crystal & symmetry & system & method & result \\
\hline
trigonal LiMnRhO$_{4}$ & P3$_{1}$21 & - & r2SCAN+U & ΔH$_{f}$ -1.7 eV atom⁻¹ \\
monoclinic Zr$_{3}$TiN$_{5}$ & C2/m & - & DFT-r2SCAN & net magnetic moment μ 0.0 μB per atom \\
hexagonal VSnAs$_{2}$ & P6$_{3}$/mmc & - & r2SCAN+rVV10 & calculated density 6.76 g/cc; energy relative to competing phases 247 meV per atom; cohesive energy E$_{c}$ 3.77 eV atom⁻¹; DOS at E$_{F}$ 0.33 per eV per atom \\
monoclinic FePdSnGeS$_{4}$ & Pc & - & r2SCAN+rVV10 & volume 18 Å^3/atom \\
monoclinic LaIn$_{3}$O$_{6}$ & P2$_{1}$/c & - & DFT-r2SCAN & volume 14 Å^3/atom \\
orthorhombic MoCrAl$_{4}$ & Pmmm & NM calculation & DFT-r2SCAN & ΔH$_{f}$ -0.1 eV atom⁻¹ \\
V3Al & Pm-3n & - & DFT-PBEsol & calculated density 5.56 g/cc; energy relative to competing phases 24 meV per atom; DOS at E$_{F}$ 2.11 per eV per atom \\
orthorhombic Ba$_{2}$Sr$_{4}$PbSnO$_{2}$ & Cmmm & - & r2SCAN+rVV10 & ΔH$_{f}$ -1.7 eV atom⁻¹ \\